Calculated properties

Calculations on ordered Ge1.5Si1.5N4 (C2) (+2.4% uniaxial strain parallel to [001]) with GGA-PBEsol yield a distance from germanium to the furthest atom in its first coordination sphere of 1.870 Å and a mean lateral strain ε_lat of -0.870 %.

Calculations on ordered Sn0.5Si0.5O2 (Pmma) (under an applied pressure of 6 GPa) with r²SCAN yield a V/N of 21.1 Å³ per atom.

Calculations on Bi3TiHfCu (Pmm2) (under +6.75% shear between [001] and [100]) with PET-OMAD-S (machine-learned potential) yield an elastic strain energy of 9.389 meV/atom and a shear component of the stress tensor of 2.108 GPa.

Calculations on RbTlH2 (P4/mmm) with GGA-PBE yield a second-order elastic constant C13 of 0.25 GPa, a second-order elastic constant C33 of 58.43 GPa, a second-order elastic constant C44 of 1.02 GPa, a Hill-averaged Poisson ratio of 0.333, a speed of sound (longitudinal, polycrystalline) of 2.214 km s⁻¹ and a v_t (polycrystal) of 1.107 km s⁻¹.